DFT results

According to r2SCAN+rVV10, a short-circuited capacitor of tetragonal P4mm BaTiO3(001) with TiC(001) electrodes (17 cation planes thick, ending in TiO2, rock-salt TiC strained to fit the film, abrupt single-domain model, at the interface that the polarization points toward) (remark: not checked against measurements; the electrode is strained by up to 8.2%) has a surface density of contacts between the film's Ti and the electrode's C of 6.4 per nm², a min. contact length (film Ti to electrode C) of 2.05 Å, a mean interfacial bond length between film Ti and electrode C of 2.05 Å, a surface density of contacts between the film's O and the electrode's Ti of 12.7 per nm², a min. contact length (film O to electrode Ti) of 2.14 Å and a mean interfacial bond length between film O and electrode Ti of 2.14 Å.